When a Ga atom (bonded to 4 O; 3.33 Å from the defect) at an O vacancy holding one H (charge -1; as H on metal; the missing O was bonded to 3 Ga; nearest metals Ga at 1.8 Å, Ga at 2.2 Å, Ga at 2.4 Å, Ga at 2.8 Å and Zn at 3.2 Å) in In-Ga-Zn oxide (amorphous, 1:4:1 metal atomic ratio) is calculated with r²SCAN (remark: such values missed their lab check; a learned potential made the glass; it may ionize in a larger cell; metals trap two of the electrons, and in HSE06 such forms are almost never as stable as charge +1), the C_Q(⁷¹Ga) is -23.9 MHz and the EFG tensor asymmetry is 0.83. We ran r2SCAN+rVV10 on the reaction aniline → NHPh* + H* (by N-H scission, on the surface's metal atoms) on Mo(110), with half a layer of O in threefold hollows (2×1) (1.12 nm² cell) and found that its d_TS(N–H) of the bond cleaved in the reaction is 1.40 angstrom, its TS imaginary frequency (lower bound) is 1408 cm⁻¹ and its zero-point correction to the TS energy referenced to the separated reactants is -0.13 eV. We ran r²SCAN on one H atom captured in an O vacancy in a-InGaZnO_x (In:Ga:Zn = 3:2:1) (charge +1, H coordinated by Ga at 1.62 Å and In at 2.40 Å, nearest-neighbour O of H at 2.51 Å) (remark: a learned potential made the glass; this method's wavenumbers just missed their lab check) and found that its harmonic ν_max of H is 1611 cm⁻¹ and its Bader charge on H is -0.45 e. When NH3* → NH2* + H* on Ni(111) is calculated with optB88-vdW//rev-vdW-DF2 (remark: not checked against measurements), the reaction energy at infinite separation of the adsorbed species is 0.07 eV. We ran transition-state theory on optB88-vdW//r2SCAN+rVV10 on the reaction MoO2Br2 → MoOBr2* + O* on Co (0001), bare (0.84 nm² periodic slab, gas held at 10 Pa) (remark: r2SCAN+rVV10 missed its lab check on sticking probabilities; from a constrained structure, not a true saddle; the adsorbed molecule has a nearly broken bond; with estimated vibrations) and found that its log k (base 10, k in s⁻¹) for the surface reaction from the adsorbed state at 250 °C is 6.2. We ran LDA on rescaled PBEsol geometries on the step along [3-31] on the (110) surface of MoSi2 (C11b structure, unreconstructed, one layer high, from the vicinal (2 1 -3) surface with terraces 3.4 Å wide) (remark: such dipoles came out smaller than the few measured ones) and found that its step dipole moment per repeat unit (positive when it reduces the work function) is 0.009 D. We ran LDA on charge-compensated Mg-doped tetragonal ZrO2 (P42/nmc) with Mg on 3.12% of cation sites and vacancies on 1.56% of O sites (ε_xx = ε_yy = -2% referred to the polar phase's (111) plane, this phase's own lowest-energy orientation, one SQS realization, Zr31MgO63) (remark: the same calculation in r2SCAN+rVV10 missed its lab check) and found that its average clamped static dielectric constant is 38.4, its static ε^S_33 in the film frame, fourfold axis at ~55° to the film normal is 48.6, its lowest principal static dielectric constant at constant strain is 21.0, its intermediate principal value of the clamped static dielectric tensor is 35.1 and its maximum principal static dielectric constant, strain-clamped is 58.9. We ran optB88-vdW//r2SCAN+rVV10 on the reaction [C5H7O2]* + Ru(chd)(CO)3 → [C5H7O2]Ru(chd)(CO)2* + CO (Ru(chd)(CO)3 = tricarbonyl(1,3-cyclohexadiene)ruthenium) at a full inhibitor layer of acetylacetone (enol) (bound by Hacac + NH2* → C5H7O2* + NH3; 3.4 per nm²), less one molecule per cell, on amorphous Si3N4 with 4.3 NH2 and 4.3 NH per 100 Å² of surface (supercell area of 1.16 nm²) (remark: not checked against measurements; its edge-sharing tetrahedra may be unusually reactive; one patch of a glass that a learned potential made; the separated products may be too high; the slab has a lower form) and found that its E(separated products) − E(separated reactants) is 0.61 eV.